Calculated properties

GaSe/TeO₂ bilayer | r2SCAN+rVV10 with HSE06 band edges (remark: this method failed a lab check: barrier for holes) | ΔEv (bottom layer relative to the top layer) -0.297 eV